Simulation summary

According to r²SCAN+rVV10 shifted to the HSE06 gap, ThSn2F8 (C2/m) has a refractive index at 589 nm for light polarized at 33° to a of 1.80, a b-axis refractive index at 589 nm of 1.83 and a refractive index at 589 nm at 56° to the c axis of 1.83.

According to r²SCAN+rVV10, triclinic C12H19NOZn (#2) has an elastic stiffness C24 of 0.3 GPa, an elastic stiffness C25 of 0.6 GPa, an elastic stiffness C26 of -1.1 GPa, an elastic stiffness C34 of 2.1 GPa, an elastic stiffness C35 of 0.1 GPa and an elastic stiffness C36 of 0.5 GPa.

At the r²SCAN+rVV10 shifted to the HSE06 gap level, monoclinic C10H6N2S3 (#4) shows a direct absorption onset at α = 1 μm⁻¹ of 3.13 eV, a calculated absorption onset energy minus bandgap of 0.51 eV, a direct absorption onset at α = 10 μm⁻¹ of 3.13 eV, a direct-transition absorption coefficient α(589 nm) of 0.00 per μm and an ideal solar cell efficiency for a 0.5 μm thick absorber with direct absorption only of 2.6 %.

At the r2SCAN level, monoclinic SnSc6P2S3 (#12) shows an elastic stiffness C44 of 81.3 GPa, an elastic stiffness C55 of 51.8 GPa, an elastic stiffness C66 of 49.8 GPa, an elastic stiffness C15 of 13.6 GPa, an elastic stiffness C25 of -7.6 GPa and an elastic stiffness C35 of -8.5 GPa.

At the r2SCAN level, tetragonal TiMgLi2O4 (#119) shows a ΔE(VB1–VB2) of 0.14 eV.

At the r2SCAN level, Zr6CuAu (Pm-3) shows a L* of 85, a colour parameter a* of -1, a b* coordinate in CIELAB colour space of 5 and a CIE 1976 a,b chroma of 5.

At the r2SCAN level, CaCo2SiP (I4mm) shows an elastic shear modulus of 88.9 GPa, a modulus of elasticity in tension of 211 GPa, a transverse contraction ratio of 0.18, a ρ of 5.04 g/cc, a bulk modulus of elasticity of 110 GPa and an A^U of 0.34.

At the r²SCAN+rVV10 level, trigonal In2Mg2Se5 (#164) shows an elastic stiffness C11 of 80.3 GPa, an elastic stiffness C12 of 33.7 GPa, an elastic stiffness C13 of 16.7 GPa, an elastic stiffness C33 of 55.0 GPa, an elastic stiffness C44 of 11.6 GPa and an elastic stiffness C14 of 3.7 GPa.

According to r2SCAN, tetragonal AuRhZr2 (#123) has a distance between the nearest zirconium and rhodium atoms of 2.84 Å and a distance between the nearest zirconium and gold atoms of 2.99 Å.

At the r2SCAN level, HfTiPd2Cu2In2 (P-4m2) shows an elastic stiffness C11 of 231 GPa, an elastic stiffness C12 of 73.3 GPa, an elastic stiffness C13 of 137 GPa, an elastic stiffness C33 of 165 GPa, an elastic stiffness C44 of 77.3 GPa and an elastic stiffness C66 of 15.6 GPa.

At the r²SCAN+rVV10 level, monoclinic C6H14ClNO (#4) shows an E_hull of 124 meV per atom, an energy of cohesion of 4.13 eV atom⁻¹ and a ρ of 1.30 g/cc.

At the r²SCAN+U level, trigonal NiBa2F6 (#164) shows a mean atomic volume of 14.3 Å3/atom.